Calculated properties

According to r2SCAN, the Zn4Ir2Pr (111) surface (P42/mnm) has a γ_surf of 1.33 J/m².